First-principles data

Crystal	Space group	Case	Method	Remark	Formation energy E_f [eV]
α-LiBO2	-	neutral B vacancy, 32-atom cell, chemical potentials of the pure elements	r2SCAN+rVV10	doubtful: it includes the strain energy of another functional's geometry	9.70
orthorhombic Ru2CoAl3	Cmmm	neutral Ru vacancy, 24-atom cell, chemical potentials of the pure elements	PBEsol	-	1.63
trigonal Cu4In3GaO8	P-3m1	neutral In vacancy (site 2 of 2), 48-atom cell, chemical potentials of the pure elements	WC	doubtful: it includes the strain energy of another functional's geometry	6.49
monoclinic HfO2	-	neutral interstitial Hf, Hf-rich limit, 24-atom supercell	PBEsol	doubtful	5.47
cubic Nb6AlIn	Pm-3	neutral Al vacancy, 32-atom cell, chemical potentials of the pure elements	PET-OMAD-S (machine-learned potential)	-	3.67
rhombohedral In2Ga2P3As	R3m	neutral In-on-Ga antisite (next to 1 As and 3 P), 32-atom cell, chemical potentials of the pure elements	PET-OMAD-S (machine-learned potential)	-	0.24
B20 PtAl	-	neutral Al vacancy, Pt-rich limit, 32-atom supercell	r2SCAN	doubtful: it includes the strain energy of another functional's geometry	1.09
orthorhombic tridymite (SiO2)	C222_1	neutral interstitial Cu atom, Si-rich limit, 36-atom supercell	PBEsol	-	3.85
Ga4AsP3	P-43m	neutral Ga vacancy, 32-atom cell, from the pure elements	LDA	doubtful: it includes the strain energy of another functional's geometry	4.40
tetragonal Hf2Si2PI	P4mm	neutral Hf vacancy (next to 4 P and 4 Si), 24-atom cell, chemical potentials of the pure elements	PBE	-	5.08
Be2Mn	P63/mmc	neutral Be vacancy (site 1 of 2), 36-atom cell, Be-rich	vdW-DF-cx	doubtful: it includes the strain energy of another functional's geometry	2.26
orthorhombic AgAuO	Cmme	neutral Au-on-Ag antisite, 24-atom cell, chemical potentials of the pure elements	PBEsol	-	0.41
hexagonal Na2ThF6	P-62m	neutral Na vacancy, 27-atom cell, chemical potentials of the pure elements	PBEsol	-	6.48
rhombohedral Al2PAs	R3m	neutral interstitial As, 52-atom cell, chemical potentials of the pure elements	LDA	-	3.14
tetragonal Ta3Al5	P4/mmm	neutral Al vacancy (next to 8 Al and 4 Ta), Ta-rich limit, 32-atom supercell	LDA	doubtful: it includes the strain energy of another functional's geometry	1.28
rhombohedral Ag2Al5	R-3m	neutral Al vacancy (site 2 of 3), Ag-rich limit, 28-atom supercell	PBE	doubtful: it includes the strain energy of another functional's geometry	0.57